formula & symmetry & theory & RPBE molecular adsorption energy of NH$_3$ [eV] \\
\hline
Sr$_{19}$In$_{13}$(001) slab & P4/m & RPBE & -0.52 \\
hafnium monosilicide(111) slab & Cmcm & RPBE & -0.73 \\